First-principles data

The band of the Si-O stretch of OH bonded to Si (mixed with the bend of OH bonded to Si; motion of the slab's own bonds; 6 modes per cell) at the reacting site before the step O-H* + SiMe3(NMe2) → O-SiMe3* + HNMe2 on α-cristobalite SiO2(101) slab bearing 4.9 single silanols (≡Si-OH) per square nanometer of surface (1.6 nm² supercell) was studied in PBEsol, where its mean bond length ⟨r⟩ of the stretching bonds equals 1.641 angstrom.